{"formula": "single Sn adatom at a square-microfacet (A-type) step on the Ru(0001) surface", "xc": "RPBE", "remark": "the same calculation in r2SCAN+rVV10 missed its lab check on barriers", "upper-terrace diffusion barrier (hopping) [eV]": 0.118, "ledge diffusion barrier, hopping at the foot of the step [eV]": 0.443, "step-down diffusion barrier via the hopping mechanism, relative to the upper-edge site [eV]": 0.250, "saddle-point energy for hopping down the step relative to the terrace-diffusion saddle point [eV]": 0.332, "exchange barrier for interlayer transport down the step, measured from the upper-edge site [eV]": 0.757, "Ehrlich-Schwoebel (ES) barrier, exchange mechanism, as descent saddle minus terrace saddle [eV]": 0.838}
{"formula": "a single Au adatom at an A step (with a square microfacet) of Pt(111)", "xc": "r²SCAN+rVV10", "remark": "this method missed its lab check on barriers; the slab's magnetism may be an artefact", "upper-terrace diffusion barrier (hopping) [eV]": 0.184, "ledge diffusion barrier, hopping at the foot of the step [eV]": 0.508, "step-down diffusion barrier via the hopping mechanism, relative to the upper-edge site [eV]": 0.155, "saddle-point energy for hopping down the step relative to the terrace-diffusion saddle point [eV]": -0.197, "exchange barrier for interlayer transport down the step, measured from the upper-edge site [eV]": 0.647, "Ehrlich-Schwoebel (ES) barrier, exchange mechanism, as descent saddle minus terrace saddle [eV]": 0.295}
{"formula": "a single Ir adatom at a close-packed step of Ag(100)", "xc": "r²SCAN+rVV10", "remark": "this method missed its lab check on barriers; the adatom is metastable, as it's lower once it enters or rearranges the surface", "upper-terrace diffusion barrier (hopping) [eV]": 1.035, "ledge diffusion barrier, hopping at the foot of the step [eV]": 0.622, "step-down diffusion barrier via the hopping mechanism, relative to the upper-edge site [eV]": 1.365, "saddle-point energy for hopping down the step relative to the terrace-diffusion saddle point [eV]": 0.365, "exchange barrier for interlayer transport down the step, measured from the upper-edge site [eV]": 0.262, "Ehrlich-Schwoebel (ES) barrier, exchange mechanism, as descent saddle minus terrace saddle [eV]": -0.739}
{"formula": "one Mn adatom at the triangular-microfaceted B step of the Rh(111) surface", "xc": "RPBE", "remark": "the same calculation in r2SCAN+rVV10 missed its lab check on barriers", "upper-terrace diffusion barrier (hopping) [eV]": 0.116, "ledge diffusion barrier, hopping at the foot of the step [eV]": 0.317, "step-down diffusion barrier via the hopping mechanism, relative to the upper-edge site [eV]": 0.551, "saddle-point energy for hopping down the step relative to the terrace-diffusion saddle point [eV]": 0.493, "exchange barrier for interlayer transport down the step, measured from the upper-edge site [eV]": 0.501, "Ehrlich-Schwoebel (ES) barrier, exchange mechanism, as descent saddle minus terrace saddle [eV]": 0.443}
{"formula": "one Pt adatom at the triangular-microfaceted B step of the Zn(0001) surface", "xc": "r²SCAN+rVV10", "remark": "this method missed its lab check on barriers", "upper-terrace diffusion barrier (hopping) [eV]": 0.018}
{"formula": "single Co adatom at a close-packed step of Au(100)", "xc": "RPBE", "remark": "the same calculation in r2SCAN+rVV10 missed its lab check on barriers", "upper-terrace diffusion barrier (hopping) [eV]": 0.836, "ledge diffusion barrier, hopping at the foot of the step [eV]": 0.521, "step-down diffusion barrier via the hopping mechanism, relative to the upper-edge site [eV]": 0.944, "saddle-point energy for hopping down the step relative to the terrace-diffusion saddle point [eV]": 0.105, "exchange barrier for interlayer transport down the step, measured from the upper-edge site [eV]": 0.152, "Ehrlich-Schwoebel (ES) barrier, exchange mechanism, as descent saddle minus terrace saddle [eV]": -0.687}
{"formula": "a single Ag adatom at a B step (with a triangular microfacet) of Os(0001)", "xc": "PBEsol", "remark": "the same calculation in r2SCAN+rVV10 missed its lab check on barriers", "upper-terrace diffusion barrier (hopping) [eV]": 0.097, "ledge diffusion barrier, hopping at the foot of the step [eV]": 0.440, "step-down diffusion barrier via the hopping mechanism, relative to the upper-edge site [eV]": 0.444, "saddle-point energy for hopping down the step relative to the terrace-diffusion saddle point [eV]": 0.329}
{"formula": "one Ta adatom at the triangular-microfaceted B step of the Mg(0001) surface", "xc": "r²SCAN+rVV10", "remark": "this method missed its lab check on barriers", "upper-terrace diffusion barrier (hopping) [eV]": 0.060}